When atomic Cl on the Si-terminated hexagonal MoSi2(10-11) surface (1.4 Cl atoms/nm², most stable site) is calculated with rev-vdW-DF2, the vertical position of Cl above the clean surface's outermost atoms is 1.11 Å, the r(Cl–nearest Si) is 2.22 Å, the r(Cl–nearest Mo) is 2.60 Å and the net Bader charge of Cl is -0.69 e.

We ran rev-vdW-DF2 on the first-order saddle point for Cl diffusion into the Si-terminated tetragonal WSi2(112) surface (Cl coverage 1.2 nm⁻², path between the lowest-energy surface site and the lowest-energy site at 2.15–4.3 Å depth) (remark: the saddle leads to a state with a displaced host atom) and found that its vertical position of Cl above the clean surface's outermost atoms is -3.86 Å, its r(Cl–nearest Si) is 2.26 Å, its r(Cl–nearest W) is 2.35 Å and its net Bader charge of Cl is -1.01 e.